formula, case, theory, remark, result
amorphous In-Ga-Zn oxide (In:Ga:Zn = 2:1:2), "random O atom, defect-free", r2SCAN with half a core hole, such values missed their lab check; a learned potential made the glass, "E_centroid (O K-edge XAS, 528–548 eV, 1 eV broadening, calibrated to expt. ZnO peak, avg. of the 3 sites bonded to 2 In + 2 Ga) 538.73 eV; O K-edge XAS centroid (528–548 eV, 1 eV broadening, calibrated to the measured ZnO peak, averaged over the 5 O sites bonded to 2 In, 1 Ga and 1 Zn) 538.74 eV; E_centroid (O K-edge XAS, 528–548 eV, 1 eV broadening, calibrated to expt. ZnO peak, avg. of the 8 sites bonded to 2 In + 2 Zn) 538.59 eV; E_centroid (O K-edge XAS, 528–548 eV, 1 eV broadening, calibrated to expt. ZnO peak, avg. of the 7 sites bonded to 3 In + 1 Zn) 538.37 eV; O K-edge XAS centroid (528–548 eV, 1 eV broadening, calibrated to the measured ZnO peak, averaged over the 6 O sites bonded to 1 In, 1 Ga and 1 Zn) 538.76 eV; O K-edge XAS centroid (528–548 eV, 1 eV broadening, calibrated to the measured ZnO peak, averaged over the 3 O sites bonded to 1 In, 1 Ga and 2 Zn) 538.92 eV"
amorphous In-Zn oxide (In:Zn = 1:2), hydroxyl's O at interstitial H (charge +1), r2SCAN with a full core hole, such values missed their lab check; a learned potential made the glass; some sites aren't minima in HSE06; some sites include a lasting rearrangement of the glass, "normalized first moment of the O K-edge absorption spectrum over 528–548 eV (1 eV broadening, calibrated to the measured ZnO peak, 3-site average for O bound to 2 In) 539.28 eV; E_centroid (O K-edge XAS, 528–548 eV, 1 eV broadening, calibrated to expt. ZnO peak, avg. of the 6 sites bonded to 2 In + 1 Zn) 539.51 eV; E_centroid (O K-edge XAS, 528–548 eV, 1 eV broadening, calibrated to expt. ZnO peak, avg. of the 9 sites bonded to 1 In + 2 Zn) 539.30 eV; normalized first moment of the O K-edge absorption spectrum over 528–548 eV (1 eV broadening, calibrated to the measured ZnO peak, 6-site average for O bound to 3 Zn) 539.80 eV; shift in the O K-edge absorption threshold from that of the same atom with no defect, average of 27 sites 1.75 eV; O K-edge absorption onset shift relative to the same atom without the defect, minimum over 27 sites 1.11 eV"
a-In–Ga–Zn–O with cation ratio In:Ga:Zn = 10:1:1, hydroxyl's O at interstitial H (charge +1), r2SCAN with half a core hole, such values missed their lab check; a learned potential made the glass; some sites aren't minima in HSE06; some sites include a lasting rearrangement of the glass, "E_centroid (O K-edge XAS, 528–548 eV, 1 eV broadening, calibrated to expt. ZnO peak, avg. of the 7 sites bonded to 2 In + 1 Zn) 539.91 eV; normalized first moment of the O K-edge absorption spectrum over 528–548 eV (1 eV broadening, calibrated to the measured ZnO peak, 13-site average for O bound to 3 In) 539.92 eV; shift in the O K-edge absorption threshold from that of the same atom with no defect, average of 28 sites 2.18 eV; O K-edge absorption onset shift relative to the same atom without the defect, minimum over 28 sites 1.17 eV; ΔE_onset (O K-edge XAS, same atom with defect minus without, max over 28 sites) 2.69 eV; site-to-site variation in the shift of the oxygen K-edge onset (1σ, 28 sites) 0.40 eV"
amorphous InGaZnO4 of low density (4.75 g/cm³), O atom (of those within 4 Å) whose 1s level changes most at an O vacancy (charge 0), r2SCAN with half a core hole, such values missed their lab check; a learned potential made the glass; some sites aren't minima in HSE06; some sites include a lasting rearrangement of the glass, "E_centroid (O K-edge XAS, 528–548 eV, 1 eV broadening, calibrated to expt. ZnO peak, avg. of the 5 sites bonded to 2 In + 1 Zn) 538.43 eV; O K-edge XAS centroid (528–548 eV, 1 eV broadening, calibrated to the measured ZnO peak, averaged over the 6 O sites bonded to 1 In, 1 Ga and 1 Zn) 538.68 eV; shift in the O K-edge absorption threshold from that of the same atom with no defect, average of 32 sites -0.51 eV; O K-edge absorption onset shift relative to the same atom without the defect, minimum over 32 sites -1.51 eV; ΔE_onset (O K-edge XAS, same atom with defect minus without, max over 32 sites) 0.23 eV; site-to-site variation in the shift of the oxygen K-edge onset (1σ, 32 sites) 0.38 eV"